DFT results

amorphous HfO2 with 6.7 OH per nm², inhibitor layer of ethanol (bound by EtOH + OH* → C2H5O* + H2O), 1.19 nm² cell | ωB97M-V//r²SCAN+rVV10 (remark: r2SCAN+rVV10 missed its lab check on layers' densities and losses; one patch of a glass that a learned potential made) | saturation coverage, until sites run out or further molecules gain over 0.7 eV less than the first 5.9 molecules per nm²
disordered RuO2 on Ru(0001) with an OH density of 3.8 nm⁻² (ruthenium native-oxide model), reaction O-H* + SiMe3(NMe2) → O-SiMe3* + HNMe2 (SiMe3(NMe2) = (dimethylamino)trimethylsilane), in-plane cell area 1.57 nm² | r²SCAN+rVV10 (remark: this method missed its lab check on barriers; a structure isn't fully relaxed; includes a change of the surface's moments; includes a rearrangement of the surface; its electronic state is in doubt; one patch of a glass that a learned potential made; other bonds change too) | ETS − EIS, with the adsorbed state as initial state (IS) 0.94 eV
gas-phase dissociation PtCp(OH) → Pt(OH) + Cp | ωB97M-V//ωB97X-D3(BJ) (remark: not checked against measurements) | BDE at 0 K 3.28 eV
IrSi (Pnma), (2 0 1)-oriented surface, outer planes as cut: IrSi/Ir/Si/Si at depths of 0.0/0.2/0.6/0.9 Å, axes: 5.6 × 3.3 × 6.3 Å | rev-vdW-DF2 (remark: not checked against measurements) | surface formation energy 2.55 J/m^2
amorphous InGaZnO_x (In/Ga/Zn molar ratio 4/1/1), In atom (bonded to 5 O; to 6 O without the defect; 2.45 Å from the defect) at interstitial H (charge -1; as a hydroxyl; nearest metals Ga at 2.3 Å, In at 2.4 Å, In at 2.6 Å, Zn at 2.7 Å and In at 2.7 Å) | r²SCAN (remark: such values missed their lab check, which had only other elements; a learned potential made the glass; metals trap two of the electrons, and in HSE06 such forms are almost never as stable as charge +1) | nuclear quadrupole interaction constant C_Q(¹¹⁵In) 139 MHz | quadrupolar asymmetry 0.33
bixbyite In2O3, Cu_In, S6 site of the In sublattice, net charge +2, 1x10^20 defects per cm^3, RTA solution at 300 K, ignoring scattering by free electrons and holes | HSE06 (partly with r²SCAN force constants) + T-matrix and Boltzmann transport (remark: the same calculation in r2SCAN missed its lab check on dopants that give free carriers; the defect's scattering is probably a little low) | phonon frequency at 50% cumulative lattice thermal conductivity 1.5 THz | phonon mean free path (MFP) at which cumulative κ reaches 50% of the total 120 nm
polar orthorhombic (Pca21) Hf0.5Zr0.5O2 with Ga on 6.25% of the cation sites and compensating vacancies on 1.56% of the O sites, (001) film at -2% biaxial strain, one quasi-random Hf15Zr15Ga2O63 cell, single domain, axis 1 the long one and 3 along the polarization as counted from fluorite | GGA-PBEsol (remark: not checked against measurements) | stress-form piezoelectric constant (e33) -0.34 C m⁻² | stress-form piezoelectric constant (e31) -0.22 C m⁻² | stress-form piezoelectric constant (e32) -1.57 C m⁻² | stress-form piezoelectric constant (e15) 0.07 C m⁻² | stress-form piezoelectric constant (e24) 1.04 C m⁻²
organosilicate glass (SiCOH) with 25% of its bridges as Si-CH$_{2}$-Si (Si$_{32}$C$_{16}$O$_{48}$H$_{32}$ model), one CO2 molecule, bottleneck of a single cell, ring of 8 Si + 2 C + 6 O, center 1.58 Å from nearest unperturbed host atom, min. contact O–H 2.32 Å | rev-vdW-DF2 on r²SCAN+rVV10 geometries (remark: not checked against measurements; the glass is a bond-switching model) | bottleneck energy of the easiest permeation path through the glass, relative to the permeant in vacuum 0.57 eV | bottleneck energy of the easiest diffusion path through the glass, relative to the most stable site 0.93 eV
polar Pca2₁ phase of HfO2 with 3.12 cat.% Ba and compensating vacancies on 1.56% of O sites, (001) film with εxx = εyy = +2% in the film plane, one Hf31BaO63 SQS supercell, homogeneous reversal, former spacer layers carrying the polarization afterwards and former polar layers acting as spacers | LDA (remark: the same calculation in r2SCAN+rVV10 missed its lab check; real films switch at far lower fields) | ideal coercive field from the steepest point of the switching energy profile, forward 20.0 MV/cm | homogeneous-switching coercive field from the path's steepest slope, backward 19.8 MV/cm
Si(100)(2×1) with two H atoms per dimer (one on each Si), etch step (*Si)2(*SiH)Si(CH3) + HCl(g) → (*Si)2SiCl(CH3) + *SiH2 (HCl breaking the Si-Si dimer bond), A_cell = 1.18 nm² | HSE06-D3(BJ)//r²SCAN+rVV10 (remark: not checked against measurements) | adsorption energy ΔE_ads of the unreacted species (more negative = more strongly bound) -0.18 eV | ΔE (separated reactants → product) -0.68 eV
neutral Cu atom interacting with a neutral Pb atom in vacuum, zero of energy at infinitely separated atoms, lowest electronic state obtained | scalar-relativistic r²SCAN (remark: not checked against measurements; lacks spin-orbit coupling, which matters here) | pair interaction energy at an interatomic distance of 1 Å 198.3 eV | pair interaction energy at an interatomic distance of 1.1 Å 124.7 eV | pair interaction energy at an interatomic distance of 1.2 Å 78.05 eV | pair interaction energy at an interatomic distance of 1.3 Å 48.91 eV | pair interaction energy at an interatomic distance of 1.4 Å 30.59 eV | pair interaction energy at an interatomic distance of 1.5 Å 18.95 eV
gaseous Ti(CF3)(OMe)3⁻, doublet, anion of: trimethoxo(trifluoromethyl)titanium | ωB97X-D3(BJ) | lowest sum of Hirshfeld atomic spin populations over one methoxido ligand 0.01 | maximum Hirshfeld spin population on a single methoxide ligand 0.05
HCl adsorbed on Co(0001) | r²SCAN+rVV10//rev-vdW-DF2 (remark: the same calculation in rev-vdW-DF2 missed its lab check) | binding energy to the surface (negative if bound) -0.30 eV
Hf2Pd (Fd-3m), after r2SCAN structural relaxation | PBEsol + Boltzmann transport with a constant mean free path (remark: the same calculation in r2SCAN missed its lab check; it has a gap, or nearly one, in some functional, so may be no metal) | apparent charge-carrier density from the modulus of the mean Hall constant at 295 K 1.15 ×10²² cm⁻³ | Hall mobility at 295 K normalized to a 1 nm mean free path 3.17 cm² V⁻¹ s⁻¹
YRh3B2 (P6/mmm), after r2SCAN structural relaxation | GGA-PBEsol | ρ₀λ product along a (constant mean free path approximation) 30.1 ×10⁻¹⁶ Ω m² | ρλ along the c axis at constant λ 5.77 ×10⁻¹⁶ Ω m² | resistivity times electron mean free path (same λ for all states, from the directional mean of the conductivity) 12.5 ×10⁻¹⁶ Ω m²
gas-phase reaction BMe2(OEt) → BHMe2 + MeCHO | ωB97M(2)//PBE0-D3(BJ) (remark: not checked against measurements) | 298 K reaction enthalpy 207.7 kJ mol⁻¹